Simulation summary

compound & symmetry & system & theory & calculated lowest direct bandgap [eV] \\
\hline
alpha-SrSiO₃ & - & -1.5% biaxial strain in the (010) plane, other dimensions held & TASK & 7.555 \\
cubic SnTiCl₆ & Fm3̄m, no. 225 & - & DFT-LDA & 1.527 \\